monoclinic SnGeO₃ (P2₁/m) was studied in DFT (LDA), where its hole mass (harmonic mean over directions) equals 1.407 m_e.
Within DFT-PBEsol, monoclinic GeSi₁₃ (Cm) (ε_[010] = +1.6%, uniaxial) is found to have a calculated smallest direct gap of 0.642 eV.
tetragonal La₂Ni₄GeSb₃ (P4̄m2) was studied in DFT (LDA) (remark: doubtful), where its density of states within about 0.2 eV of the Fermi level equals 0.487 states/eV per atom.
tetragonal K₂MoOCl₅ (I4mm) (ε_[100] = -1%, uniaxial) was studied in WC, where its net magnetic moment equals 0.1 μB per atom.
Within rev-vdW-DF2, trigonal hafnium titanium telluride (HfTi₂Te₆) (P3̄1c) is found to have a density of states within about 0.4 eV of the Fermi level of 0.509 states/eV per atom and an energy relative to the P-31m order with 67% unlike pairs of -0.424 meV/atom.
rhombohedral RbScSSe (R3m) was studied in SevenNet-l3i5 (machine-learned potential), where its elastic constant C44 equals 24.50 GPa, its Poisson's ratio (Hill average) equals 0.259, its longitudinal speed of sound in a polycrystal equals 4.435 km/s, its transverse speed of sound in a polycrystal equals 2.530 km/s and its elastic Debye temperature equals 282.2 K.
Within vdW-DF2, trigonal cobalt platinum germanide (Co₆PtGe₄) (P3m1) is found to have a net magnetic moment of 0.3 μB per atom.
orthorhombic strontium tin zinc antimonide (SrSnZnSb₂) (Cmc2₁) was studied in DFT-r2SCAN, where its reflectance at 589 nm equals 48.72 %, its refractive index at 589 nm equals 3.795, its extinction coefficient at 589 nm equals 2.571, its refractive index at 193 nm equals 0.621 and its extinction coefficient at 193 nm equals 2.082.
Within DFT-PBEsol, Sc2ZrPd (P4/mmm) (-1% biaxial strain in the (001) plane) is found to have a calculated band gap of 0.0 eV.
Within PBEsol+SOC, Nb3Pt2 (P63/mmc) (on the lattice of Mo3Pt2) is found to have a density of states within about 0.2 eV of the Fermi level of 0.838 states/eV per atom.
tetragonal ruthenium platinum nickel silicide (RuPt₂Ni₂Si₅) (P4mm) was studied in PET-OMat-S (machine-learned potential) (remark: without LO-TO splitting), where its highest zone-center phonon frequency equals 378 cm⁻¹.
skippenite (Bi₂Se₂Te) (R3̄m) (under biaxial strain of +4.5% in the (112̄0) plane) was studied in rev-vdW-DF2, where its energy relative to the unstrained cell equals 21.07 meV/atom and its mean in-plane stress, positive in tension equals 2.150 GPa.
Within DFT-PBEsol, cubic ErOH (F4̄3m) is found to have a largest spin moment on one atom of 2.816 μB.
Within DFT-r2SCAN, rhombohedral intermetallic Sr₂CoAl (R3m) (fixed Sr₂PdAl cell) is found to have a mean distance to the nearest neighbour of 2.901 Å and a mean distance from the Co site to its 3 nearest neighbours of 2.529 Å.
triclinic C₈H₇BrO₂ (P1̄) (at 8 GPa) was studied in DSH, where its calculated band gap equals 3.9 eV.
Within DFT-r2SCAN, cubic Si₃Ge₅ (P4̄3m) is found to have a formation energy of 0.0 eV per atom.
Within DFT-PBEsol, YScTl2Se4 (P-1) (P-1 order) is found to have a volume of 26 Å³ per atom.
Within PET-OMat-S (machine-learned potential), hexagonal Hf₄CrC₂Te (P6̄m2) is found to have a shear modulus (Hill average) of 70.79 GPa, a Young's modulus (Hill average) of 178.9 GPa, an elastic constant C11 of 228.6 GPa, an elastic constant C12 of 69.70 GPa, an elastic constant C13 of 86.53 GPa and an elastic constant C33 of 192.8 GPa.
Within TPSSh, hexagonal potassium uranium fluoride (K₂UF₆) (P6̄2m) is found to have a largest spin moment on one atom of 1.957 μB.
Within MS-PBEl, YPt2Sn (P63/mmc) (-3% uniaxial strain along [1-100]) is found to have a density of states within about 0.2 eV of the Fermi level of 0.423 states/eV per atom.
tetragonal silver copper aluminum sulfide (AgCuAl₂S₄) (I4̄2m) was studied in SOGGA, where its formation energy equals -0.7 eV per atom.
Within r²SCAN0, monoclinic C₂₂H₁₄N₂ (P2₁/c) (at 4 GPa) is found to have a calculated smallest direct gap of 3.471 eV.
Na2BePbP2 (P3m1) was studied in B1WC, where its calculated smallest direct gap equals 1.374 eV.
Within DFT-PBEsol, Gd3Si7 (Cmmm) is found to have a volume of 19 Å³ per atom.